First-principles data

* Ar(110)/Ca₃SiO(001) heterointerface: r2SCAN+rVV10 with HSE06 band edges ΔEv (Ar relative to Ca₃SiO) -9.67 eV, ΔEc (Ar relative to Ca₃SiO) 0.192 eV
* Fm-3m SrF2(110) on Pm-3m Mg3NF3(100): r2SCAN+rVV10 work of separation (WoS) 0.817 J m⁻², shortest interatomic distance across the interface 1.97 angstrom, interfacial dipole -0.768 eV